First-principles data

compound, symmetry, system, theory, result, experiment
F6MnNa2, "Fm-3m, #225", -, rVV10+U, net moment 0.33 μB per atom, -
Ni3PdSi4, "Pm, #6", "ε_[001] = -2%, uniaxial", PBEsol, "density of states within about 0.2 eV of the Fermi level 0.265 states/eV per atom; energy relative to the unstrained cell 2.385 meV/atom; uniaxial stress, positive in tension -3.021 GPa", -
AuCuBr2, P-4m2, on the lattice of AgCuBr2, HSE03, computed band gap 1.10 eV, -
CaO3Ti, "Pm-3m, #221", in the unit cell of PbTiO3, TPSS, computed smallest direct gap 2.348 eV, "unstrained CaO3Ti (orthorhombic perovskite, Pnma): smallest direct gap = 3.5 eV (Gamma-Gamma, approximate)"
CuPt-type In0.5Ga0.5P, -, "ε_[0001] = +1.5%, uniaxial", PBEsol, mean electron mass 0.07 electron masses, "In0.5Ga0.5P (partially ordered, R3m): electron mass = 0.08 m_e (film, from linear shift of interface free-electron to acceptor line in GaAs/In0.5Ga0.5P heterostructure, magneto-photoluminescence)"
Pb3S3SeZn, "Pm, #6", -, r2SCAN, energy of formation -0.58 eV per atom, -
GeS4Se4Sn2Ti, "C2, #5", -, r2SCAN, density 3.878 g/cm³; mean distance to the nearest neighbour 2.323 Å; lattice constant a 8.339 Å; lattice constant b 10.00 Å; lattice constant c 8.237 Å; β of the conventional cell 91.36 °, -
CdHgS4Zn2, "P3m1, #156", under biaxial strain of -1% in the (0001) plane, HSE06@PBE, computed band gap 1.63 eV, -